First-principles data

Task: estimate the r2SCAN on HSE06 geometries result for La on Zr's site next to N on O's site in monoclinic ZrO2 (P21/c) (charge +1, spin 1/2, on the O site with 3 Zr at a mean 2.09 Å, about C1 symmetry, nucleus: Zr with 7 O at 2.04 to 2.31 Å, 3.15 Å from the atom with the most spin) (remark: the isotropic part lacks core polarization; in a test radical the isotropic part was over 25% off the all-electron value).
Answer: axial ⁹¹Zr hyperfine coupling b (A∥ = a + 2b) -2.76 MHz

Task: estimate the r2SCAN on HSE06 geometries result for the Al_Si-H_i associate in zircon-type ZrSiO4 (charge +1, spin 1/2, about C1 symmetry, nucleus: Zr with 8 O at 2.06 to 2.32 Å, 2.23 Å from the atom with the most spin) (remark: the isotropic part lacks core polarization; in a test radical the isotropic part was over 25% off the all-electron value).
Answer: axial ⁹¹Zr hyperfine coupling b (A∥ = a + 2b) 0.47 MHz

Q: What does PBEsol on HSE06 geometries give for a Zr_Ga center in zinc blende GaP (#216) (charge -1, spin 1, about Td symmetry, nucleus: Zr with 4 P at 2.51 to 2.52 Å, part of the defect and with the most spin) (remark: hardly checked against measurements for such a metal; a mean over unlike nuclei or directions; the orbital term is left out, and may be large; the isotropic part lacks core polarization)?
A: The axial ⁹¹Zr hyperfine coupling b (A∥ = a + 2b) is 0.00 MHz.

Q: What does r2SCAN on HSE06 geometries give for the F_O-Y_Hf associate in HfZrO4 (#7) (polar orthorhombic phase, Hf and Zr in alternate (001) planes, charge +1, spin 1/2, on the O site with 2 Hf and 1 Zr at a mean 2.11 Å, about C1 symmetry, nucleus: Zr with 7 O at 2.09 to 2.26 Å, 2.12 Å from the atom with the most spin) (remark: a lower, rearranged state exists; the isotropic part lacks core polarization; in a test radical the isotropic part was over 25% off the all-electron value)?
A: The axial ⁹¹Zr hyperfine coupling b (A∥ = a + 2b) is 0.29 MHz.

Q: What does r2SCAN on HSE06 geometries give for the Si_Hf-Zr_Hf associate in o-HfO2 (#29) (charge -1, spin 1/2, about C1 symmetry, nucleus: Zr with 7 O at 2.06 to 2.26 Å, part of the defect, 3.26 Å from the atom with the most spin) (remark: the electron may be partly the host's own; the isotropic part lacks core polarization; in a test radical the isotropic part was over 25% off the all-electron value)?
A: The axial ⁹¹Zr hyperfine coupling b (A∥ = a + 2b) is 0.15 MHz.

Q: What does DFT-HSE06 give for the N_O-Zr_La associate in A-La2O3 (charge +1, spin 1/2, on the O site with 6 La at a mean 2.73 Å, about C1 symmetry, nucleus: Zr with 5 O at 2.05 to 2.22 Å and 1 N at 2.34 Å, part of the defect, 2.34 Å from the atom with the most spin) (remark: this charge is never the stable one; the isotropic part lacks core polarization)?
A: The axial ⁹¹Zr hyperfine coupling b (A∥ = a + 2b) is -0.55 MHz.